| crystal | symmetry | system | method | result |
|---|---|---|---|---|
| InAl3P2Sb2 | P-4m2 | - | mBEEF | average electron effective mass 0.30 mₑ |
| Zr2YN3 | I4/mmm | +1% equibiaxial strain in (001) | r2SCAN meta-GGA | calculated Eg 0.00 eV |
| Pt9FeMn2 | P-3m1 | - | HSE06 hybrid DFT | V/N 14.9 Å^3/atom |
| MgZn2CdS2Se2 | Pm | - | r2SCAN meta-GGA | V/N 23.3 Å^3/atom |